Calculated properties

formula, method, remark, thermochemical threshold energy at 0 K [eV]
"process e⁻ + SeH(CF3) → SeH⁻ + CF3 (DEA, gas phase)", B2GP-PLYP-D3(BJ)//ωB97X-D3(BJ), not checked against measurements, 0.56
ion-pair production in the gas phase (e + InHBr2 → InHBr⁺ + Br⁻ + e), r2SCAN-D4//ωB97X-D3(BJ), not checked against measurements, 7.42
the gas-phase ion-pair formation e⁻ + Si(allyl)H3 → Si(allyl)H2⁺ + H⁻ + e⁻, PBE0-D3(BJ)//ωB97X-D3(BJ), not checked against measurements, 9.60
ion-pair production in the gas phase (e + GeH3Cl → GeH3⁺ + Cl⁻ + e), B2GP-PLYP-D3(BJ)//ωB97X-D3(BJ), not checked against measurements, 8.47